DFT results

DFT (PBE) run on WRuO₄ in Cmmm, (001) in-plane biaxial strain of +1.2% finished: longest Ru–X distance (X = first-shell neighbor) = 2.049 Å, lattice strain Δd/d_0 of the (001) planes = -1.161 %
DFT (PBE) run on TiTaNb₅Ru₇ in Amm2, uniaxial strain ε = +2% along [100] finished: longest Ru–X distance (X = first-shell neighbor) = 3.141 Å, mean ε_trans = -0.668 %
DFT (PBEsol) run on MoRu₃ in Imm2 finished: longest Ru–X distance (X = first-shell neighbor) = 2.728 Å
r2SCAN meta-GGA run on marcasite-type RuP₂ in Pnnm, uniaxial strain ε = +3% along [100] finished: longest Ru–X distance (X = first-shell neighbor) = 2.393 Å, mean ε_trans = -0.800 %